When Cr at infinite dilution in Zr₂TiN (space group No. 71) is calculated with DFT-r2SCAN, the heat of solution of Cr is 0.95 eV, the heat of solution of Cr at saturation is 0.95 eV and the change of volume by one atom of Cr is -2.8 Å³.
When a dilute Cr solute in YZr2N3 (space group I4/mmm) is calculated with DFT-r2SCAN, the heat of solution of Cr is 0.41 eV, the heat of solution of Cr at saturation is 0.66 eV and the change of volume by one atom of Cr is -10.3 Å³.
When a dilute Cr solute in Ti2GeSi3 (space group Pmmn) is calculated with DFT-PBEsol, the heat of solution of Cr is 0.44 eV, the heat of solution of Cr at saturation is 1.44 eV and the change of volume by one atom of Cr is -4.0 Å³.
We ran DFT-r2SCAN on a dilute Cr solute in Sc2Zr3N4 (space group P-3m1) and found that its heat of solution of Cr is 1.35 eV, its heat of solution of Cr at saturation is 1.35 eV and its change of volume by one atom of Cr is -6.4 Å³.